Computed values

Q: What does MACE-MPA-0 (machine-learned potential) give for As1 I6 Li2 Tl1 in R-3 (+2% uniaxial deformation along [0001])?
A: The energy relative to the unstrained cell is 0.549 meV/atom and the uniaxial stress, positive in tension is 0.230 GPa.

Task: estimate the PET-MAD-S 1.6 (machine-learned potential) result for yttrium orthoaluminate in R-3c (biaxial ε∥ = +2.4%, (0001) plane).
Answer: energy relative to the unstrained cell 17.77 meV/atom and mean in-plane stress, positive in tension 11.25 GPa